Computed values

We ran DFT-HSE06 on the Ca–Sr complex (CaZr–SrZr) in monoclinic zirconia (space group P2_1/c) (remark: the host may rearrange around Ca_Zr–Sr_Zr(0)) and found that its metastable acceptor ionization energy (-1/0) is 1.72 eV and its metastable charge-state transition level (-1/0) under the CBM is 3.49 eV.
We ran DFT-r2SCAN on the (001) facet of CuCd2InS4 (space group I-42m) (outermost layer a half-occupied layer of Cd, subsurface 2 S) and found that its E_surf is 0.69 J m⁻².